Relaxed structures from a DFT study of F on O's site next to Ti on Hf's site in HfSiO4 (I41/amd)

They can include metastable forms, forms that only their symmetry keeps from distorting, and reference structures, such as a clean host or a free molecule. Many lattices were held, and may come from another functional. Learned potentials proposed many of the starting structures, and made any amorphous part.

A supercell with the defect (1 F, 15 Hf, 63 O, 16 Si and 1 Ti atoms, charge -1, net moment 2 μB), relaxed in r2SCAN:
96
Lattice="-6.5812 -6.5812 -5.9708 -6.5812 6.5812 5.9708 -6.5812 6.5812 -5.9708" pbc="T T T"
O -13.161 0.429 -10.783
Si -13.163 1.638 -9.695
O -14.386 1.619 -8.634
O -11.94 1.625 -8.633
Hf -9.876 1.647 -8.209
O -9.893 -2.858 -7.803
O -9.894 -0.434 -7.803
O -16.418 3.726 -7.771
O -9.843 3.722 -7.812
O -13.172 3.674 -7.238
Si -9.876 -1.646 -6.722
Hf -13.166 1.684 -6.692
Si -16.413 4.935 -6.672
Si -9.831 4.935 -6.727
O -11.076 1.639 -6.306
O -8.653 1.635 -6.297
O -8.647 -1.646 -5.662
O -17.697 4.935 -5.653
O -8.599 4.935 -5.671
O -11.077 -1.646 -5.633
O -10.984 4.934 -5.625
O -15.292 4.935 -5.511
Ti -13.064 4.935 -5.38
Hf -6.576 -1.646 -5.2
Si -9.87 1.64 -5.221
Hf -6.593 4.935 -5.226
O -6.58 -3.728 -4.802
O -13.157 0.404 -4.787
O -6.58 0.435 -4.802
O -13.186 2.831 -4.829
O -6.579 2.86 -4.813
O -13.186 7.039 -4.829
O -9.872 0.422 -4.144
O -9.86 2.848 -4.142
O -16.465 7.016 -4.136
O -9.862 7.022 -4.143
Hf -16.55 4.935 -3.761
Hf -9.904 4.935 -3.77
Hf -9.861 -1.646 -3.717
Si -13.162 1.652 -3.743
Si -6.582 1.651 -3.724
Si -13.162 8.219 -3.743
O -7.786 -1.646 -3.35
O -5.353 -1.646 -3.339
O -11.955 4.935 -3.31
O -7.819 4.935 -3.315
O -5.403 4.935 -3.322
F -14.456 4.936 -3.009
O -7.805 1.67 -2.663
O -5.358 1.664 -2.662
O -11.949 1.641 -2.65
O -14.373 1.659 -2.646
O -14.373 8.211 -2.646
O -11.949 8.23 -2.65
Si -6.573 -1.646 -2.257
Hf -9.868 1.644 -2.235
Hf -3.294 1.642 -2.238
Si -13.042 4.935 -2.174
Si -6.617 4.935 -2.227
Hf -9.868 8.226 -2.236
O -9.836 -0.438 -1.801
O -3.262 -0.433 -1.841
O -9.887 3.717 -1.823
O -9.887 6.153 -1.823
O -6.591 -0.385 -1.267
O -6.587 3.716 -1.159
O -6.586 6.154 -1.159
O -13.158 10.301 -1.171
O -13.127 3.711 -1.141
O -13.126 6.159 -1.141
Si -9.869 4.935 -0.754
Hf -13.159 1.629 -0.746
Hf -6.584 1.605 -0.721
Hf -13.159 8.242 -0.746
O -11.091 1.632 -0.324
O -4.494 1.65 -0.336
O -8.669 1.662 -0.337
O -2.072 1.653 -0.326
O -11.09 8.238 -0.324
O -8.669 8.209 -0.337
O -11.082 4.935 0.327
O -8.658 4.936 0.327
Si -9.872 1.643 0.747
Si -3.289 1.65 0.749
Hf -6.574 4.935 0.741
Si -9.872 8.228 0.747
O -6.576 2.885 1.184
O -9.868 2.859 1.82
O -3.291 2.867 1.827
O -9.868 7.012 1.82
O -9.884 9.436 1.834
Hf -9.86 4.935 2.231
O -7.785 4.935 2.651
O -5.346 4.935 2.667
Si -6.57 4.935 3.726
O -6.576 6.151 4.8

A supercell with the defect (1 F, 15 Hf, 63 O, 16 Si and 1 Ti atoms, charge -1, net moment 2 μB), relaxed in HSE06:
96
Lattice="-6.5812 -6.5812 -5.9708 -6.5812 6.5812 5.9708 -6.5812 6.5812 -5.9708" pbc="T T T"
O -13.162 0.431 -10.786
Si -13.163 1.638 -9.695
O -14.383 1.62 -8.632
O -11.941 1.623 -8.633
Hf -9.876 1.646 -8.209
O -9.893 -2.855 -7.807
O -9.893 -0.437 -7.807
O -16.424 3.729 -7.775
O -9.846 3.725 -7.816
O -13.167 3.672 -7.247
Si -9.876 -1.646 -6.723
Hf -13.166 1.687 -6.691
Si -16.422 4.935 -6.674
Si -9.828 4.935 -6.729
O -11.073 1.637 -6.31
O -8.656 1.637 -6.3
O -8.651 -1.646 -5.66
O -8.596 4.935 -5.674
O -11.075 -1.646 -5.633
O -17.702 4.935 -5.649
O -10.971 4.935 -5.619
O -15.308 4.934 -5.51
Ti -13.061 4.935 -5.379
Hf -6.577 -1.646 -5.198
Si -9.871 1.64 -5.222
Hf -6.596 4.935 -5.226
O -6.581 -3.731 -4.804
O -13.158 0.399 -4.787
O -6.582 0.44 -4.804
O -13.183 2.815 -4.831
O -6.581 2.858 -4.815
O -13.182 7.055 -4.832
O -9.872 0.425 -4.142
O -9.861 2.845 -4.141
O -16.465 7.018 -4.135
O -9.861 7.025 -4.141
Hf -16.555 4.935 -3.764
Hf -9.905 4.935 -3.77
Hf -9.863 -1.646 -3.718
Si -13.161 1.643 -3.741
Si -6.582 1.652 -3.724
Si -13.161 8.227 -3.741
O -7.786 -1.645 -3.354
O -5.358 -1.646 -3.348
O -11.949 4.935 -3.297
O -7.815 4.935 -3.319
O -5.405 4.935 -3.324
F -14.446 4.936 -3.006
O -7.802 1.669 -2.661
O -5.36 1.666 -2.662
O -11.951 1.637 -2.645
O -14.37 1.655 -2.642
O -14.369 8.214 -2.643
O -11.951 8.232 -2.645
Si -6.574 -1.646 -2.261
Hf -9.867 1.644 -2.235
Hf -3.295 1.643 -2.238
Si -13.039 4.935 -2.166
Si -6.617 4.935 -2.228
Hf -9.867 8.226 -2.235
O -9.843 -0.44 -1.803
O -3.265 -0.436 -1.845
O -9.883 3.719 -1.824
O -9.883 6.152 -1.824
O -6.586 -0.382 -1.276
O -6.588 3.72 -1.157
O -6.588 6.151 -1.157
O -13.157 10.303 -1.169
O -13.127 3.713 -1.133
O -13.127 6.157 -1.133
Si -9.868 4.935 -0.754
Hf -13.159 1.628 -0.745
Hf -6.584 1.602 -0.72
Hf -13.159 8.243 -0.745
O -11.087 1.633 -0.326
O -8.671 1.659 -0.339
O -4.491 1.652 -0.339
O -2.075 1.652 -0.329
O -11.088 8.238 -0.326
O -8.671 8.211 -0.338
O -11.079 4.935 0.328
O -8.661 4.935 0.33
Si -9.872 1.642 0.747
Si -3.289 1.65 0.749
Hf -6.575 4.935 0.739
Si -9.872 8.228 0.747
O -6.576 2.891 1.184
O -9.867 2.855 1.822
O -3.291 2.864 1.829
O -9.867 7.015 1.822
O -9.884 9.433 1.836
Hf -9.861 4.935 2.23
O -7.784 4.935 2.651
O -5.35 4.936 2.664
Si -6.571 4.935 3.726
O -6.576 6.148 4.802

A supercell with the defect (1 F, 15 Hf, 63 O, 16 Si and 1 Ti atoms, charge -1, net moment 2 μB), relaxed in PBEsol:
96
Lattice="-6.5812 -6.5812 -5.9708 -6.5812 6.5812 5.9708 -6.5812 6.5812 -5.9708" pbc="T T T"
O -13.159 0.428 -10.792
Si -13.162 1.639 -9.696
O -14.385 1.622 -8.622
O -11.938 1.634 -8.62
Hf -9.872 1.646 -8.209
O -9.902 -2.861 -7.811
O -9.902 -0.431 -7.811
O -16.413 3.725 -7.781
O -9.845 3.72 -7.819
O -13.182 3.682 -7.206
Si -9.879 -1.646 -6.72
Hf -13.162 1.678 -6.695
Si -16.399 4.935 -6.669
Si -9.843 4.935 -6.724
O -11.076 1.64 -6.317
O -8.649 1.635 -6.309
O -8.645 -1.646 -5.653
O -8.615 4.935 -5.651
O -11.08 -1.646 -5.619
O -17.688 4.935 -5.643
O -11.013 4.935 -5.62
O -15.265 4.934 -5.503
Ti -13.066 4.935 -5.394
Hf -6.576 -1.646 -5.202
Si -9.868 1.64 -5.222
Hf -6.593 4.935 -5.229
O -6.58 -3.725 -4.813
O -13.16 0.417 -4.802
O -6.58 0.433 -4.813
O -13.171 2.86 -4.84
O -6.578 2.861 -4.822
O -13.171 7.011 -4.841
O -9.87 0.421 -4.134
O -9.861 2.851 -4.134
O -16.462 7.013 -4.127
O -9.861 7.019 -4.134
Hf -16.553 4.935 -3.757
Hf -9.904 4.935 -3.768
Hf -9.862 -1.646 -3.717
Si -13.158 1.668 -3.748
Si -6.581 1.65 -3.726
Si -13.158 8.202 -3.748
O -7.789 -1.646 -3.355
O -5.352 -1.646 -3.338
O -11.969 4.935 -3.344
O -7.824 4.935 -3.322
O -5.404 4.935 -3.333
F -14.469 4.936 -3.009
O -7.804 1.667 -2.651
O -5.357 1.656 -2.65
O -11.945 1.642 -2.642
O -14.372 1.672 -2.641
O -14.372 8.198 -2.642
O -11.945 8.228 -2.642
Si -6.577 -1.646 -2.253
Hf -9.867 1.641 -2.235
Hf -3.291 1.643 -2.238
Si -13.041 4.935 -2.179
Si -6.618 4.935 -2.227
Hf -9.867 8.229 -2.235
O -9.831 -0.436 -1.81
O -3.264 -0.431 -1.848
O -9.895 3.716 -1.836
O -9.895 6.154 -1.835
O -6.6 -0.393 -1.235
O -13.163 10.298 -1.162
O -13.12 3.709 -1.135
O -6.585 3.714 -1.149
O -13.119 6.161 -1.135
O -6.585 6.156 -1.149
Si -9.872 4.935 -0.753
Hf -13.157 1.63 -0.747
Hf -6.58 1.611 -0.724
Hf -13.157 8.24 -0.747
O -11.09 1.631 -0.335
O -4.494 1.649 -0.346
O -8.663 1.661 -0.345
O -2.068 1.655 -0.338
O -11.09 8.24 -0.334
O -8.664 8.21 -0.345
O -11.084 4.935 0.341
O -8.656 4.935 0.334
Si -9.87 1.642 0.747
Si -3.287 1.65 0.749
Hf -6.575 4.935 0.744
Si -9.87 8.229 0.748
O -6.578 2.872 1.168
O -9.867 2.86 1.831
O -3.289 2.868 1.837
O -9.867 7.01 1.831
O -9.882 9.439 1.844
Hf -9.862 4.935 2.232
O -7.788 4.935 2.639
O -5.346 4.936 2.658
Si -6.574 4.935 3.726
O -6.582 6.153 4.809

A supercell with the defect (1 F, 15 Hf, 63 O, 16 Si and 1 Ti atoms, charge -1, net moment 2 μB), relaxed in RPBE:
96
Lattice="-6.5812 -6.5812 -5.9708 -6.5812 6.5812 5.9708 -6.5812 6.5812 -5.9708" pbc="T T T"
O -13.159 0.424 -10.783
Si -13.162 1.639 -9.695
O -14.39 1.619 -8.633
O -11.935 1.63 -8.631
Hf -9.873 1.647 -8.209
O -9.899 -2.864 -7.802
O -9.899 -0.428 -7.802
O -16.411 3.721 -7.771
O -9.844 3.717 -7.81
O -13.183 3.675 -7.223
Si -9.878 -1.646 -6.721
Hf -13.164 1.681 -6.691
Si -16.399 4.935 -6.669
Si -9.841 4.935 -6.725
O -11.081 1.642 -6.305
O -8.647 1.632 -6.298
O -8.64 -1.646 -5.664
O -17.693 4.935 -5.655
O -8.607 4.935 -5.664
O -11.082 -1.646 -5.63
O -11.011 4.935 -5.63
O -15.264 4.934 -5.511
Ti -13.07 4.935 -5.387
Hf -6.576 -1.646 -5.201
Si -9.869 1.639 -5.222
Hf -6.592 4.935 -5.227
O -6.579 -3.721 -4.802
O -13.159 0.41 -4.79
O -6.58 0.429 -4.803
O -13.184 2.86 -4.827
O -6.579 2.865 -4.812
O -13.184 7.01 -4.827
O -9.871 0.417 -4.144
O -9.859 2.854 -4.144
O -16.459 7.01 -4.137
O -9.86 7.016 -4.144
Hf -16.55 4.935 -3.761
Hf -9.905 4.935 -3.771
Hf -9.861 -1.646 -3.716
Si -13.161 1.665 -3.747
Si -6.581 1.65 -3.725
Si -13.16 8.205 -3.747
O -7.791 -1.645 -3.348
O -5.348 -1.646 -3.33
O -11.96 4.935 -3.333
O -7.828 4.935 -3.312
O -5.4 4.935 -3.323
F -14.461 4.935 -3.016
O -11.942 1.642 -2.652
O -7.809 1.67 -2.662
O -5.353 1.659 -2.661
O -11.942 8.227 -2.652
O -14.377 1.667 -2.648
O -14.377 8.202 -2.649
Si -6.576 -1.646 -2.253
Hf -9.868 1.642 -2.235
Hf -3.292 1.642 -2.238
Si -13.038 4.935 -2.18
Si -6.618 4.935 -2.226
Hf -9.868 8.228 -2.235
O -9.83 -0.432 -1.799
O -3.263 -0.427 -1.839
O -9.896 3.712 -1.825
O -9.896 6.158 -1.825
O -6.601 -0.386 -1.252
O -6.584 3.71 -1.159
O -6.584 6.161 -1.159
O -13.162 10.295 -1.172
O -13.122 3.706 -1.146
O -13.121 6.165 -1.146
Si -9.872 4.935 -0.755
Hf -13.158 1.629 -0.747
Hf -6.582 1.608 -0.721
Hf -13.158 8.241 -0.747
O -11.094 1.629 -0.324
O -4.5 1.648 -0.334
O -8.661 1.665 -0.336
O -2.065 1.657 -0.327
O -11.095 8.242 -0.324
O -8.662 8.206 -0.336
O -11.088 4.935 0.33
O -8.652 4.935 0.322
Si -9.87 1.642 0.747
Si -3.288 1.65 0.749
Hf -6.574 4.935 0.743
Si -9.87 8.228 0.748
O -6.577 2.879 1.181
O -9.868 2.864 1.82
O -3.29 2.872 1.827
O -9.868 7.006 1.82
O -9.878 9.441 1.834
Hf -9.862 4.935 2.232
O -7.791 4.936 2.649
O -5.341 4.936 2.669
Si -6.573 4.935 3.726
O -6.58 6.156 4.799
